First-principles data

crystal, method, magnetic moment [μ_B/atom]
B1 strontium monotelluride, r²SCAN, 0.0